Rh3CuAl4 in Pmmm, Ni_Cu, 1 in 4 by r2SCAN+rVV10 → mean density of states in a window of roughly ±0.4 eV centred on EF 0.364 states/eV per atom
Cs2MgCdP2 in P-4m2, Sb_Cd, 1 in 8 by SOGGA → calculated largest gap near EF 0.615 eV, calculated highest occupied to lowest unoccupied eigenvalue gap 0.000 eV
Ta5Si3 in Fmmm, Ag_Ta (11-fold site), 1 in 20 by DFT-PBEsol → mean density of states in a window of roughly ±0.4 eV centred on EF 0.349 states/eV per atom
RuAg2Zn5 in Fmmm, neutral v_Ru, 32-atom cell by r2SCAN+SOC → mean density of states in a window of roughly ±0.4 eV centred on EF 0.329 states/eV per atom
Co2Pt4CuAl(010) slab in Cm, 6.8 Å film by DFT-r2SCAN → mean nearest-neighbour (NN) spacing 2.519 Å, separation of the film's two opposite outermost atomic planes 5.707 Å, shortest interatomic contact 2.442 Å
AuAsTe in Cm by DFT-HSE06 → calculated energy band gap 0.00 eV
Tl6SI4 in P4/mnc, In_Tl (site 1 of 2), 1 in 24 by DFT (LDA) (remark: doubtful: it includes the strain energy of another functional's geometry) → energy of substitution 0.23 eV
Ga2Al2BAs5(11-20) slab in R3m, 5.8 Å film by DFT-HSE06 → specific surface energy 0.63 J/m^2
Pd4Au3Sn2(010) slab in C2/m, 6.2 Å film by HISS → calculated energy band gap 0.00 eV
RaGa2Br6 in R3, sheet, 4 layers by rev-vdW-DF2 → calculated lowest direct band-gap energy E_dir 2.974 eV
MgCd2S3 in P3m1, Al_Cd (site 4 of 4), 1 in 12 by PET-OMat-S+D3(BJ) (machine-learned potential) → energy of substitution -0.58 eV
ScAgZn2 in Fm-3m, Hf_Sc, 1 in 8 by DFT-PBEsol → energy of substitution 0.70 eV